hexagonal LaYPd4Ge2 (P-6m2, no. 187) / DFT-r2SCAN / calculated band gap 0.00 eV
monoclinic MnPuCl6 (C2/m, no. 12) / r2SCAN+U+rVV10 / calculated band gap 0.83 eV
monoclinic Nb3Ni5Sb5 (C2, no. 5) / DFT-r2SCAN / calculated band gap 0.54 eV
Ca3ReH7 (P63/mmc) / DFT-HSE06 / calculated band gap 2.36 eV
tetragonal Ca2HfRh4As3 (P-4m2, no. 115) / DFT-r2SCAN / calculated band gap 0.00 eV
orthorhombic Gd3MoO7 (P2_12_12_1, no. 19) / DFT-HSE06 / calculated band gap 1.96 eV
orthorhombic LiCe2HfS5 (Cmc2_1, no. 36) / DFT-HSE06 / calculated band gap 0.00 eV
trigonal Y3GeSe2 (P-3m1, no. 164) / DFT-r2SCAN / calculated band gap 0.00 eV
orthorhombic Ca3Al2Ge3 (Cmcm, no. 63) / DFT-HSE06 / calculated band gap 0.00 eV
CsNdNb2O7 (Pmc21) / DFT-HSE06 (remark: 4f levels left out) / calculated band gap 4.07 eV; vs experiment: CsNdNb2O7 (phase not stated): band gap = 3.64 eV (powder)
CaCu2Si (P63/mmc) / DFT-HSE06 / calculated band gap 0.00 eV
orthorhombic Na2CaHgSb2 (Pmc2_1, no. 26) / DFT-HSE06 / calculated band gap 0.42 eV